Simulation summary

Br (elemental bromine) (space group I4/mmm)
functional: HSE06+D3(BJ)
remark: doubtful: it includes the strain energy of another functional's geometry
structural energy difference relative to the Cmce form: 295.8 meV per atom

CS2 (space group P63/mmc)
functional: RPA@r²SCAN
structural energy difference relative to the Cmce form: 1563 meV per atom

CSe₂ (carbon diselenide) (space group P3̄m1)
functional: HSE06
remark: doubtful: it includes the strain energy of another functional's geometry
structural energy difference relative to the Cmce form: 885.2 meV per atom